{"formula": "Cd1 Cl2 Tl2", "sg": "I4/mmm, No. 139", "xc": "DFT (PBEsol)", "one-third of the trace of the high-frequency dielectric tensor": 5.615, "mean long-wavelength refractive index": 2.370}
{"formula": "CdGa2Se4", "sg": "P-42m", "xc": "WC", "E_form [eV atom⁻¹]": -0.58}
{"formula": "MgZnSSe", "sg": "Pmm2", "case": "at 1 GPa", "xc": "r2SCAN meta-GGA", "unit cell dimension a [Å]": 3.960, "b-axis length [Å]": 3.995, "c [Å]": 5.650, "density [g/cm³]": 3.729, "nearest-neighbor distance averaged over all atoms [Å]": 2.399, "minimum first-shell distance around Se [Å]": 2.441}
{"formula": "Hg2 Mg1 Te3", "sg": "Imm2, No. 44", "xc": "PBEsol+D3(BJ)", "E_form [eV atom⁻¹]": -0.27}
{"formula": "VNb2CN2", "sg": "I4/mmm", "xc": "DFT (PBEsol)", "electronic density of states near the Fermi level (within about 0.2 eV) [states/eV per atom]": 0.593, "Voigt–Reuss–Hill shear modulus [GPa]": 162.8, "E_VRH [GPa]": 403.6, "C11 [GPa]": 556.2, "C12 [GPa]": 287.9, "C13 [GPa]": 88.89}
{"formula": "Cd2 Mg1 S4 Zn1", "sg": "P-42m, No. 111", "xc": "r2SCAN meta-GGA", "density [g/cm³]": 3.972, "nearest-neighbor distance averaged over all atoms [Å]": 2.414, "unit cell dimension a [Å]": 5.694, "c [Å]": 5.710, "mean nearest-neighbour (NN) distance of magnesium for a coordination number of 4 [Å]": 2.451, "mean nearest-neighbour (NN) distance of cadmium for a coordination number of 4 [Å]": 2.536}
{"formula": "Ba2AlBiO6", "sg": "Fm-3m", "xc": "rSCAN", "cell volume per atom [Å^3/atom]": 13.4}
{"formula": "Ga1 N1", "sg": "R3m, No. 160", "case": "biaxial ε_∥ = -1.6%, (0001) plane", "xc": "PET-MAD-S 1.6 (machine-learned potential)", "energy relative to the unstrained structure [meV per atom]": 8.530, "half-trace of the in-plane stress tensor (compression negative) [GPa]": -7.619}
{"formula": "Hf2 In1 Li1", "sg": "P4/mmm, No. 123", "xc": "DFT (PBEsol)", "electrical resistivity at 300 K [micro-ohm cm]": 33.0}
{"formula": "Au1 Y1", "sg": "Cmcm, No. 63", "case": "cell parameters taken from YPd", "xc": "HSE06 hybrid DFT", "lowest Γ-point phonon frequency excluding acoustic modes (imaginary reported as negative) [cm-1]": 76.92}
{"formula": "Cu1 In4 Ir1", "sg": "P4/mmm, No. 123", "xc": "DFT (PBEsol)", "remark": "without LO-TO splitting", "maximum zone-center phonon frequency (no LO-TO splitting) [cm-1]": 175}
{"formula": "Li1 Ni1 Te2", "sg": "R-3m, No. 166", "xc": "SevenNet-l3i5 (machine-learned potential)", "remark": "without LO-TO splitting", "maximum zone-center phonon frequency (no LO-TO splitting) [cm-1]": 186}
{"formula": "K1 N3", "sg": "P4/mmm, No. 123", "xc": "DFT-LDA", "E_form [eV atom⁻¹]": -0.38, "experiment": "K1 N3 (I4/mcm): formation enthalpy -0.33 kcal/mol"}
{"formula": "Co2 Cu1 Hf1", "sg": "P4/mmm, No. 123", "xc": "r2SCAN meta-GGA", "remark": "without LO-TO splitting", "maximum zone-center phonon frequency (no LO-TO splitting) [cm-1]": 261}
{"formula": "Si3GeC6", "sg": "Cm", "case": "+1.5% biaxial strain in the (100) plane", "xc": "PET-MAD-S 1.6 (machine-learned potential)", "energy relative to the unstrained structure [meV per atom]": 7.217, "half-trace of the in-plane stress tensor (compression negative) [GPa]": 7.364}
{"formula": "Se1 Te1 Zn2", "sg": "P4/mmm, No. 123", "xc": "TASK", "electronic density of states near the Fermi level (within about 0.2 eV) [states/eV per atom]": 0.243, "average electron speed at the Fermi level [10⁵ m/s]": 4.825}